Computed values

LDA run on Ru3IrZr2 [#166] (remark: doubtful: the average over energy may be far from the value at the Fermi level itself, and can even change the other way) finished: density of states within about 0.2 eV of the Fermi level = 1.126 states/eV per atom
LDA run on Hf5FeZn4 [P4/mmm] finished: density of states within about 0.2 eV of the Fermi level = 0.442 states/eV per atom, spin polarisation near the Fermi level = 15.73 %, shear modulus (Hill average) = 48.62 GPa, Young's modulus (Hill average) = 131.2 GPa, elastic constant C11 = 195.3 GPa, elastic constant C12 = 122.3 GPa
LDA run on HfPt7 [I4/mmm] finished: density of states within about 0.2 eV of the Fermi level = 0.910 states/eV per atom
LDA (VWN) run on NiPt2Cu3 [Pmmm] finished: density of states within about 0.2 eV of the Fermi level = 0.905 states/eV per atom, spin polarisation near the Fermi level = -25.77 %, largest spin moment on one atom = 0.516 μB
LDA run on white tin (Sn), +2.25% [110]/[001] shear strain finished: density of states within about 0.2 eV of the Fermi level = 0.491 states/eV per atom, mean Fermi velocity = 12.40 10⁵ m/s, energy relative to the unstrained cell = 0.917 meV/atom, shear stress = 0.513 GPa
HSE12s run on gray As finished: density of states within about 0.2 eV of the Fermi level = 0.058 states/eV per atom
WC run on AlB2-type VB2, -2.4% equibiaxial strain in (0001) finished: density of states within about 0.2 eV of the Fermi level = 0.423 states/eV per atom, mean Fermi velocity = 4.825 10⁵ m/s, energy relative to the unstrained cell = 22.14 meV/atom, mean in-plane stress, positive in tension = -19.46 GPa
WC run on Pt3Au [Pm-3m] finished: density of states within about 0.2 eV of the Fermi level = 1.046 states/eV per atom, mean Fermi velocity = 4.049 10⁵ m/s
r2SCAN run on Al6ZnMgEu2 [#21], +3% equibiaxial strain in (100) (remark: doubtful) finished: density of states within about 0.2 eV of the Fermi level = 0.480 states/eV per atom
WC run on GaAl2Ni3Zr3 [#38] finished: density of states within about 0.2 eV of the Fermi level = 0.498 states/eV per atom
HSE06 run on NbMo3CN3 [P3m1] finished: density of states within about 0.2 eV of the Fermi level = 0.242 states/eV per atom
r2SCAN+rVV10 run on Ba4Pt [Pm-3m], +1.5% biaxial strain in the (001) plane finished: density of states within about 0.2 eV of the Fermi level = 0.745 states/eV per atom, energy relative to the unstrained cell = 2.643 meV/atom, mean in-plane stress, positive in tension = 0.539 GPa
r2SCAN run on Ti2Zr4BSb2 [#38], -1% equibiaxial strain in (100) finished: density of states within about 0.2 eV of the Fermi level = 0.310 states/eV per atom, energy relative to the unstrained cell = 2.765 meV/atom, mean in-plane stress, positive in tension = -2.469 GPa
AM05 run on Mo5Nb2 [#139], uniaxial strain ∥ [110]: +1.6% finished: density of states within about 0.2 eV of the Fermi level = 0.538 states/eV per atom
r2SCAN run on AuAg2Sb4 [#12] finished: density of states within about 0.2 eV of the Fermi level = 0.491 states/eV per atom
PBEsol run on IrSnF6 [#148] finished: density of states within about 0.2 eV of the Fermi level = 0.628 states/eV per atom
WC run on Sn4AuAgLa2 [#38], cell parameters taken from La2AgAuGa4 finished: density of states within about 0.2 eV of the Fermi level = 0.439 states/eV per atom
optPBE-vdW run on AlHfTi2N4 [P2/m] finished: density of states within about 0.2 eV of the Fermi level = 0.394 states/eV per atom
vdW-DF-cx run on Os2Sc [#227] finished: density of states within about 0.2 eV of the Fermi level = 0.984 states/eV per atom
N12 run on Mo2W3Ta3 [#35] finished: density of states within about 0.2 eV of the Fermi level = 0.628 states/eV per atom
PBEsol run on Sr2Ni2As2N [C2/m], +1% uniaxial strain along [001] finished: density of states within about 0.2 eV of the Fermi level = 0.602 states/eV per atom, energy relative to the unstrained cell = 0.635 meV/atom, uniaxial stress, positive in tension = 1.035 GPa
PBEsol run on Cu2Al2Rh [#83], ε_biax = -1.5% in the (001) plane, all other strains zero finished: density of states within about 0.2 eV of the Fermi level = 0.401 states/eV per atom
HSE06 run on RhCo4RuMoTa [#38], uniaxial strain ∥ [100]: +1.5% finished: density of states within about 0.2 eV of the Fermi level = 0.459 states/eV per atom, energy relative to the unstrained cell = 3.962 meV/atom, uniaxial stress, positive in tension = 6.980 GPa
r2SCAN+D3(BJ) run on SnVSe3Te [#8] (remark: doubtful) finished: density of states within about 0.2 eV of the Fermi level = 0.474 states/eV per atom
PBEsol run on Al2GaMn [#139] finished: density of states within about 0.2 eV of the Fermi level = 0.364 states/eV per atom, mean Fermi velocity = 3.936 10⁵ m/s, spin polarisation near the Fermi level = 34.39 %, largest spin moment on one atom = 1.915 μB, magnetocrystalline anisotropy (positive for an easy axis) = 0.004 meV/atom, magnetocrystalline anisotropy per volume (positive for an easy axis) = 0.042 MJ/m³
LDA run on Fe2Mn3Pt [P-3m1], -2.4% biaxial strain in the (0001) plane finished: density of states within about 0.2 eV of the Fermi level = 1.085 states/eV per atom, spin polarisation near the Fermi level = 56.56 %, largest spin moment on one atom = 2.426 μB
mBEEF run on GeBi2Se2Te2 [#166] (remark: doubtful: the average over energy may be far from the value at the Fermi level itself, and can even change the other way) finished: density of states within about 0.2 eV of the Fermi level = 0.397 states/eV per atom
N12 run on CoW4Ta5 [#123] finished: density of states within about 0.2 eV of the Fermi level = 0.681 states/eV per atom
r2SCAN run on Hf4N3 [C2/m] finished: density of states within about 0.2 eV of the Fermi level = 0.344 states/eV per atom
PBEsol run on SnTl3Ag2Zr2 [#69] finished: density of states within about 0.2 eV of the Fermi level = 0.405 states/eV per atom, shear modulus (Hill average) = 41.44 GPa, Young's modulus (Hill average) = 108.7 GPa, Poisson's ratio (Hill average) = 0.312, longitudinal speed of sound in a polycrystal = 3.682 km/s, transverse speed of sound in a polycrystal = 1.926 km/s
r2SCAN-L run on RhCaSe3 [#63], ε_biax = +2% in the (001) plane, all other strains zero finished: density of states within about 0.2 eV of the Fermi level = 0.638 states/eV per atom
mBEEF run on ordered Cu4Sn0.5Ge0.5 [#89], +1% axial strain along [110] at fixed cross-section finished: density of states within about 0.2 eV of the Fermi level = 0.249 states/eV per atom